When KO₃Br in #160 (+3.6% isotropic strain within the (0001) plane) is calculated with GW (G₀W₀@PBE), the calculated energy gap is 6.42 eV.

We ran PET-OMAD-S (machine-learned potential) on NaCl-type TiB and found that its Hill shear modulus is 65.44 GPa, its VRH Young's modulus is 173.9 GPa, its elastic stiffness constant C11 is 404.0 GPa, its elastic stiffness constant C12 is 52.16 GPa, its elastic stiffness constant C44 is 28.77 GPa and its ν_VRH is 0.329. In the lab, TiB (Pnma) shows a Young's modulus of 467 GPa.

When YCo₂B₂ in #139 is calculated with PET-OMAD-S (machine-learned potential), the Hill shear modulus is 106.7 GPa, the VRH Young's modulus is 258.8 GPa, the elastic stiffness constant C11 is 324.3 GPa, the elastic stiffness constant C12 is 107.3 GPa, the elastic stiffness constant C13 is 84.54 GPa and the elastic stiffness constant C33 is 198.0 GPa.

When CsCl-type TiRu (+2% isotropic strain within the (110) plane) is calculated with PET-OMat-S (machine-learned potential) (remark: without LO-TO splitting), the top zone-centre optical mode is 209 1/cm.